Task: estimate the r²SCAN ΔSCF on r²SCAN+rVV10 geometries result for a surface Rh atom (bonded to 9 Rh; level with the surface's top heavy atom; one of 16 alike) of bare Rh(111).
Answer: Fermi-referenced Rh 3d5/2 XPS binding energy calibrated to a single measured peak 306.79 eV, ΔBE(Rh 3d5/2) vs. the substrate peak -0.43 eV, Rh 3d5/2 initial-state shift vs. the substrate line -0.47 eV and Rh 3d5/2 final-state shift vs. the substrate line 0.04 eV

Q: What does rev-vdW-DF2//r²SCAN+rVV10 give for the etch step (*Si)SiCl3 + *Si-Cl → *Si-*Si + SiCl4(g), where the two that stay were already bonded before the step (SiCl4 leaving, with a neighbour's Cl; once the site has reacted with 2 HCl) on Cl-terminated Si(111) with one Cl per top-layer Si atom (lateral cell area of 1.15 nm²) (remark: not checked against measurements; includes the strain of a crowded layer)?
A: The reaction energy (to separated products), optimal site found is -0.25 eV and the E_rxn to the adsorbed product state is -0.61 eV.

Q: What does PBEsol ΔSCF on r²SCAN+rVV10 geometries give for a Hf atom (in C12H33HfN4; bonded to 4 N, and to O of the surface) of reacted Hf(NEtMe)4 (turned into C12H33HfN4 (with H from the slab, on O)) on OH-terminated amorphous Al2O3 (7.2 OH nm⁻²) (adsorbed at an areal density of 0.45/nm²) (remark: its lab check passed, but had no case like this; one small patch, and a learned potential made the glass; the surface is metastable, as it has a lower form; its calibration, in a metal, may not carry over; other products may be lower; less sure for a transition metal in a compound)?
A: The binding energy E_b of the hafnium 4f7/2 level with respect to the vacuum level of the surface without adsorbates (calibrated to one measured line) is 20.40 eV.

Task: estimate the rev-vdW-DF2//r²SCAN+rVV10 result for the reaction O-H* + Ru(EtCp)2 → O-Ru(EtCp)* + EtCpH (Ru(EtCp)2 = bis(ethylcyclopentadienyl)ruthenium) at a full inhibitor layer of ethanol (bound by EtOH + OH* → C2H5O* + H2O; 4.5 per nm²), less one molecule per cell, on monoclinic ZrO2(-111), hydroxylated (4.5 bridging OH per nm²) (lateral cell area: 1.33 nm²) (remark: not checked against measurements).
Answer: transition-state energy relative to the separated reactants 1.63 eV, ΔE‡ (from the adsorbed state) 2.36 eV, E_TS(inhibited) − E_TS(uninhibited), each at its best site 0.75 eV, energy of the adsorbed products relative to the separated reactants 1.01 eV and net reaction energy with reactants and products at infinite separation 2.07 eV

Task: estimate the r²SCAN with HSE06 band edges result for Cu substituting for Si (Cu_Si) in ordered Ge0.25Si0.75 (P-4m2, no. 115) (ordered alloy, host site 2g (neighbors: 2 × Si, 2 × Ge, ⟨d⟩ = 2.38 Å), growth limit of lowest defect formation energy, μ − μ(element) = -0.1 eV for Cu and 0 eV for Si) (remark: the defect may not keep this charge in a larger cell; an unsure finite-size correction; not checked against measurements).
Answer: formation energy (charge -3, Fermi level at VBM) 5.50 eV

Q: What does r2SCAN give for a free-standing wire, 0.75 nm across and running along [100], of Cu (Fm-3m, no. 225) (14 atoms in one repeat length) (remark: this method missed its lab check on elements' work functions)?
A: The work function is 4.08 eV.

Q: What does HSE06 ΔSCF on r²SCAN+rVV10 geometries give for a C atom (in C4H10Al; bonded to 3 H and C; 2.7 Å above the adsorbate-free surface's top heavy atom) of the adsorbed product of the step O-H* + AlEt3 → O-AlEt2* + C2H6 on α-cristobalite SiO2(101) with 4.9 single silanols per nm² (coverage 0.61 per nm²) (remark: not checked against measurements; the product may have lower forms)?
A: The E_B(C 1s) − E_B(C 1s of C bonded to 3 H and C in gaseous AlEt3) is -0.43 eV.

Q: What does PBE0-D3(BJ)/SMD//B3LYP-D4 give for the aqueous-phase reaction of H3PO4 with InCl2(AsH2)(H2O) to form P(O)(OH)2(OInCl2(H2O)) and AsH3 (1 mol dm⁻³ in pure water, undissociated forms, no explicit solvent) (remark: checked against only a few measurements)?
A: The Gibbs free energy change for the reaction at 25 °C is 19.6 kJ mol⁻¹.

Task: estimate the ωB97M-V//PBE0-D3(BJ) result for the gas-phase reaction GaMe2(NEtMe) → GaHMe2 + MeN=CHMe (remark: not checked against measurements).
Answer: reaction enthalpy change, ΔH_rxn (298 K) 121.2 kJ mol⁻¹, Δ_rG (298 K, 1 bar) 71 kJ mol⁻¹, Δ_rG (500 K, 1 bar) 36 kJ mol⁻¹ and Δ_rG (700 K, 1 bar) 0.0 kJ mol⁻¹

Task: estimate the ωB97M-V/SMD//B3LYP-D4 result for Si-O bond cleavage in SiF3-OB(OH)2 (a borosilicate glass cluster model) by HF with H3O⁺ in aqueous solution (1 M pre-complexed etchant, +3 explicit H2O, associative route, alternative to the lowest route found) (remark: this method missed its lab check).
Answer: maximum Gibbs energy rise from the reactants or any minimum to a later transition state at 25 °C 45.2 kJ mol⁻¹

Q: What does B3LYP-D4/C-PCM with no outer waters give for CeF6³⁻ (aq) (doublet state, octahedral geometry)?
A: The harmonic frequency of the highest-energy normal mode is 369 cm⁻¹.

Task: estimate the optB88-vdW//rev-vdW-DF2 result for monoclinic Pt3Si (remark: not checked against measurements).
Answer: Δ_fG at T = 200 °C within the harmonic approximation -0.469 eV/atom, Δ_fG at T = 300 °C within the harmonic approximation -0.469 eV/atom and Δ_fG at T = 400 °C within the harmonic approximation -0.470 eV/atom

Task: estimate the r²SCAN+rVV10 result for a free-standing (101) film of 8 cation layers cut from polar orthorhombic (Pca21) HfO2 (polar axis c, at -3% biaxial strain, with 1 × (OH⁻ added on the positive face and H⁺ added on the negative face) per 34 Å² cell) (remark: not checked against measurements).
Answer: surface energy γ (mean of both faces, relative to the equally strained crystal and free H2O at 0 K) 1.43 J/m2, energy relative to the bulk monoclinic (P21/c) phase without strain and free H2O at 0 K 511.8 meV per cation and ΔE_bulk of the parent crystal at the same strain vs. the strain-free m-phase (P21/c) 128.6 meV per cation

Q: What does r²SCAN+rVV10 give for polar orthorhombic (Pca21) ZrO2 with Ce on 6.25% of the cation sites, with the dopants filling adjacent cation planes in turn, normal to the polar phase's c axis (stress-free, Zr30Ce2O64 cell, single domain, axis 1 the long one and 3 along the polarization as counted from fluorite) (remark: not checked against measurements)?
A: The d33 is -3.2 pm/V, the d31 is -2.3 pm/V, the d32 is -3.3 pm/V, the d15 is -2.6 pm/V, the d24 is 8.6 pm/V and the clamped-film piezoelectric coefficient d33,f along c is -5.07 pm/V.

Task: estimate the r2SCAN result for a Ga atom (bonded to 4 O; 3.15 Å from the defect) at an O vacancy (charge 0; the missing O was bonded to 1 In, 1 Ga and 1 Zn; nearest metals Ga at 1.5 Å, In at 1.7 Å, Zn at 2.0 Å, Ga at 3.1 Å and Zn at 3.5 Å) in amorphous In-Ga-Zn oxide (In:Ga:Zn = 2:1:1) (remark: not checked against measurements; a learned potential made the glass; with the core hole its sign may differ).
Answer: ΔE_B(Ga 1s, initial state) with respect to the pristine-film Ga average 0.23 eV and initial-state ΔBE(Ga 1s) vs. the same atom without the defect -0.01 eV

Task: estimate the r2SCAN result for interfacial Nb in the Cu(111)/Si3N4(0001) coincidence interface (beta polymorph of Si3N4) (area per solute 0.50 nm², supercell with 9:1 surface cells, rotation angle 0°, in-plane strains in Si3N4 of -0.3% and -0.3%) (remark: not checked against measurements; an idealized interface, with no sites tried inside the Si3N4).
Answer: solute segregation energy to the lowest-energy site from a substitutional site in bulk Cu (negative if bound) -0.67 eV

Task: estimate the scalar-relativistic CCSD(T) result for an isolated neutral Co–Au atom pair (energies in the center-of-mass system, classical scattering by the repulsive branch of the lowest state identified) (remark: not checked against measurements; less sure, as one determinant describes the pair poorly).
Answer: σ_m at 100 eV 4.44 Å²

Q: What does r2SCAN give for a Ga atom (neighbours O at 1.81, 1.83 and 1.84 Å; H at 1.68 Å; nearest metal Ga at 2.86 Å; 1.68 Å from the defect) at an O vacancy holding two H (charge +2; as one H on metal and a hydroxyl; the missing O was bonded to 2 Ga and 1 Zn; nearest metals Ga at 1.9 Å, Ga at 2.0 Å, Zn at 2.9 Å, Ga at 3.3 Å and Ga at 3.3 Å) in amorphous In-Ga-Zn-O (In:Ga:Zn = 1:3:2) (remark: not checked against measurements; a learned potential made the glass; without the cell's charged background, about 0.2 eV higher per unit of positive charge; with the core hole its sign may differ)?
A: The ΔE_B(Ga 1s, initial state) with respect to the pristine-film Ga average is 0.91 eV and the initial-state ΔBE(Ga 1s) vs. the same atom without the defect is 0.87 eV.

Q: What does HISS give for the vacancy-Sc pair (v_N–Sc_Ga) in GaN (spin state with total moment 1 μB for defect charge 0 and 2 μB for defect charge -1) (remark: the spin is unsure; this method missed its lab check)?
A: The (0/−) CTL above the VBM is 3.53 eV and the (0/−) CTL below the CBM is 0.53 eV.

Q: What does RPBE//rev-vdW-DF2 give for the reaction Rh(Me-amd)(CO)2* → Rh(CO)2* + Me-amd* on Si-terminated MnP-type RhSi(011) (axes b < a < c) (Me-amd: N,N'-dimethylacetamidinate) (remark: this method puts whole depositions too far uphill)?
A: The energy of reaction with all species adsorbed separately is -0.99 eV.

Q: What does ωB97M-V//ωB97X-D3(BJ) give for the Nb(SiH3)F3 + F⁻ channel of DEA to gaseous Nb(SiH3)F4 (remark: not checked against measurements)?
A: The 0 K thermochemical limit for the reaction is 1.85 eV.

Task: estimate the r²SCAN+rVV10 result for TaCl5 adsorption on chlorinated rutile-phase TiO2(110) (2.6 Cl_t and 2.6 Cl_br per nm²) (not dissociated, surface concentration 0.87E14 cm-2).
Answer: surface distortion energy 0.77 eV, deformation energy of the adsorbate 0.93 eV, adsorbate-surface interaction energy E_int at the adsorbed geometry -2.77 eV, nonlocal vdW term of the adsorption energy -0.57 eV, change in vibrational zero-point energy (ZPE) due to adsorption 0.02 eV and highest harmonic ν̃ of the adsorbate 406 cm⁻¹

Task: estimate the r²SCAN-D4/SMD//B3LYP-D4 result for hydrolysis of the Si–N bond in the SiCN cluster model Si(OH)3-NHSi(CH3)3 by H2O in aqueous solution (associative route in pure H₂O, 3 explicit waters in addition to the reactants) (remark: this method missed its lab check; ωB97M-V's Si-N barriers are far below those from measured etch rates).
Answer: maximum Gibbs energy rise from the reactants or any minimum to a later transition state at 25 °C 68.0 kJ mol⁻¹ and log10(k_Eyring/s⁻¹) per bond at 25 °C in pure water 0.9

Q: What does RPBE on rescaled r²SCAN geometries give for an added carbon atom in amorphous W2N (in one cell, at the most stable site, with nearby atoms W 2.04, W 2.10, W 2.21, W 2.30, W 2.30, W 2.37 Å away, without zero-point energy) (remark: not checked against measurements; the glass itself settled at a site, which makes this unsure; a learned potential made the glass)?
A: The solution energy at the most stable site (per atom, from diamond) is -0.61 eV.

Task: estimate the r²SCAN+rVV10 result for a 6-atom Ag cluster on bare wurtzite ZnO(10-10) (lowest flat-lying form).
Answer: minimum Ag–Ag distance within the cluster 2.70 angstrom, shortest bond length to surface O 2.32 angstrom, Bader net charge on the supported cluster (positive = electron-deficient) 0.53 e, Hirshfeld-partitioned net spin moment on the supported cluster 0.0 μ_B and adhesion energy of the cluster to the support, without cluster relaxation energy (positive = attractive) 4.58 eV

Task: estimate the CCSD(T)//PBE0-D3(BJ) result for the gas-phase reaction WI6 + NH3 → WI5(NH2) + HI (remark: not checked against measurements).
Answer: reaction enthalpy change, ΔH_rxn (298 K) -6.0 kJ mol⁻¹

Q: What does PBEsol give for Mg on Si's site in a stack of amorphous SiO2 between Ru(0001) electrodes with 1.1 more O per nm² (2.8 Å from the electrode's outer plane at interface 1, at a site bonded to 4 O, 10.5×10¹³ per cm²) (remark: one site in one model)?
A: The number of electrons transferred from the defect to the electrode (Bader) is -0.85 and the QTAIM atomic charge of Mg is 1.74 e.

Q: What does scalar-relativistic CCSD(T) give for an isolated neutral Rh–W atom pair (energies in the center-of-mass system, collision at zero impact parameter, lowest state found) (remark: not checked against measurements)?
A: The classical turning point at 1000 eV is 0.720 angstrom and the classical turning point at 3000 eV is 0.531 angstrom.

Task: estimate the ωB97X-D3(BJ) result for gaseous WCl5(NCMe)⁻ (triplet, anion of: (acetonitrile)pentachlorotungsten).
Answer: most positive spin population of an individual chlorine atom from Hirshfeld analysis 0.14 and Hirshfeld spin population on the acetonitrile ligand 0.11

Task: estimate the optB88-vdW//rev-vdW-DF2 result for the reaction Cu(hfac)2* + H* → Cu(hfac)* + Hhfac* on Al-terminated θ-CuAl2(001) (Hhfac: hexafluoroacetylacetone (enol), hfac: hexafluoroacetylacetonate) (remark: this method puts whole depositions too far uphill).
Answer: energy of reaction with all species adsorbed separately -0.54 eV

Task: estimate the RPBE on rescaled r²SCAN geometries result for a free-standing wire, 0.81 nm across and running along [110], of ZrN (Fm-3m, no. 225) (modeled as a periodic Zr7N7 cell of 14 atoms) (remark: this method missed its lab check on elements' work functions).
Answer: work function 3.34 eV

Q: What does B3LYP-D4/C-PCM give for the aqueous cleavage of the Si-Si bond of Si(OH)3-SiH3 (a cluster model of silicon) by water (6 further explicit waters, in pure water, associative path) (remark: this method missed its lab check)?
A: The increase in Gibbs energy at 25 °C across the pair of points setting the barrier in ωB97M-V is 95.8 kJ mol⁻¹.